CaPtP in I41md, tetragonal / r2SCAN meta-GGA / imaginary part of the interband dielectric function at 3 eV 6.5 / imaginary part of the interband dielectric function at 5 eV 5.2
Pt2Cu2Ge in R-3m / r2SCAN meta-GGA / mean Pt Bader volume 17.8 Å³ / mean Cu Bader volume 10.8 Å³ / mean Ge Bader volume 11.6 Å³
SrScRuO6 in P312, trigonal / r2SCAN meta-GGA / reflectance at 450 nm 35 % / reflectance at 550 nm 34 % / reflectance at 633 nm 34 % / reflectance at 650 nm 34 %
GdMo16O44 in P1 / r2SCAN+U / electron effective mass for density of states calculations 2.3 m0 / N_c at 300 K 8.7e+19 cm^-3 / energy difference from the first conduction band to the next with the same spin 0.09 eV / energy separation to the opposite-spin conduction band minimum 0.07 eV / hole mass 2.2 m0 / hole DOS mass m_dh 3.7 m0